Simulation summary

DD-RSH-CAM predicts that H on Si's site in diamond cubic Si (Fd-3m) (remark: this method missed its lab check) has a most positive stable charge state of 1 e. r²SCAN with HSE06 band edges gives the point defect Al_{Si} in Si2CN4 (silicon carbodiimide nitride) (Aea2) (remark: a further charge may be stable; this method missed its lab check) a most positive stable charge state of 0.00 e and a q_min (lowest stable charge state) of -1 e. DD-RSH-CAM gives Mg on Te's site in alpha-TeO2 (P41212) (remark: a further charge may be stable) a most positive stable charge state of 0.00 e and a q_min (lowest stable charge state) of -2 e. DD-RSH-CAM predicts that the point defect N_{Se} in cristobalite-like germanium diselenide (I-42d) (remark: a charge may not be stable; a lower state may be missing; a further charge may be stable; this method missed its lab check) has a most positive stable charge state of 2 e.